formula, case, method, remark, result
Cl loss from SiHCl3* to give SiHCl2* and Cl* on the Si-terminated (10-12) facet of NbSi2 already carrying 5.2 I adatoms per nm², 1.53 nm² cell, harmonic transition-state theory on rev-vdW-DF2, this method missed its lab check on clean surfaces' barriers, "base-10 logarithm of the per-site reverse rate constant in s⁻¹ at 300 °C and unit coverages -6.2; log10(reaction probability per collision from the gas) at 300 °C, site blocking by the layer ignored -13.8"
amorphous Ga-Zn-O with Ga:Zn = 1:2, "O atom (bonded to 1 Ga and 2 Zn at 1.82 to 1.99 Å), defect-free, quenched sample 6", LAK on r2SCAN geometries, such values missed their lab check; a learned potential made the glass, ¹⁷O quadrupolar coupling constant C_Q 3.90 MHz
amorphous Ga-Zn-O with Ga:Zn = 1:1, "O atom (bonded to 4 Zn at 1.87 to 2.28 Å), defect-free, quenched sample 4", LAK on r2SCAN geometries, such values missed their lab check; a learned potential made the glass, ¹⁷O quadrupolar coupling constant C_Q -2.92 MHz
single Ti adatom on monolayer h-BN under 1.5% of biaxial tension, -, DFT-PBEsol, the same calculation in r2SCAN+rVV10 missed its lab check on metal adatoms; a closer site of lower spin may have been missed, adsorption energy relative to the free atom (negative = bound) -1.213 eV